Simulation summary

K2AgF4 [I4/mmm, tetragonal], -1.5% biaxial strain in the (110) plane; vdW-DF-C09; density of states within about 0.2 eV of the Fermi energy: 0.406 states/eV per atom; E(ε) − E(0): 1.412 meV/atom; mean biaxial stress (tension positive): -0.839 GPa
InGe [F-43m, cubic]; MACE-MPA-0 (machine-learned potential); cell volume per atom: 30.7 A^3/atom
Pd3PtGe2Si2 [Pm, monoclinic], +0.5% uniaxial strain along [100]; GGA-PBEsol; computed Eg: 0.00 eV
Y2FeAlO6 [P4/mmm, tetragonal], at 12 GPa; GGA-PBE; density of states within about 0.2 eV of the Fermi energy: 0.273 states/eV per atom; spin polarization near EF: -59.17 %; maximum site-projected spin moment: 1.371 μ_B
SnSi5C6 [P3m1, trigonal]; GGA-PBEsol; a: 3.158 Å; c lattice constant: 15.57 Å; calculated density: 4.088 g/cc; ⟨dNN⟩: 1.896 Å; distance from silicon to the closest atom in its first coordination shell: 1.841 Å; distance from silicon to the furthest atom in its first coordination sphere: 1.926 Å
Na5CoSO2 [P4/mmm, tetragonal], -1.5% biaxial strain in the (001) plane, other dimensions held; GGA-PBE; magnetic moment per atom: 0.22 Bohr magnetons per atom
ordered Ba0.5Sr0.5HfO3 [Pmm2, orthorhombic]; GGA-PBE; computed Eg: 3.70 eV
Ba2TiMoO6 [Fm-3m, cubic]; GGA-PBEsol; formation energy per atom: -3.03 eV per atom
ZnSb2 [Pa-3, cubic]; GGA-PBEsol; cell volume per atom: 23.9 A^3/atom
ZrBr2, ultrathin sheet; PET-MAD-S 1.6 (machine-learned potential); formation energy per atom: -1.60 eV per atom
L12 NbRu3, -0.8% biaxial strain in the (001) plane; PBE+D3(BJ); density of states within about 0.2 eV of the Fermi energy: 1.091 states/eV per atom; average vF: 4.947 10⁵ m/s; E(ε) − E(0): 2.195 meV/atom; mean biaxial stress (tension positive): -3.236 GPa
Bi2S3, ultrathin sheet, +2% biaxial strain in its plane; r²SCAN; E_vac − E_CBM: 4.50 eV
Ru2CoNi [P2/m, monoclinic]; r²SCAN; density of states within about 0.2 eV of the Fermi energy: 1.128 states/eV per atom; average vF: 3.920 10⁵ m/s; spin polarization near EF: -6.52 %; maximum site-projected spin moment: 1.760 μ_B
SnPtS4 [P-3m1, trigonal]; LDA+SOC; electron effective mass: 0.39 m0
TaNbSe5 [Pmn21, orthorhombic]; LAK (remark: doubtful: it includes the strain energy of another functional's geometry); formation energy per atom: -0.59 eV per atom
SnMoSe4 [P3m1, trigonal]; rSCAN (remark: doubtful: it includes the strain energy of another functional's geometry); formation energy per atom: -0.35 eV per atom